Calculations on the (010) surface plane of TlFeBr3 (Pnma) (5.7 Å film) with DFT-HSE06 (remark: doubtful: it includes the strain energy of another functional's geometry) yield a surface formation energy of 0.20 J/m2.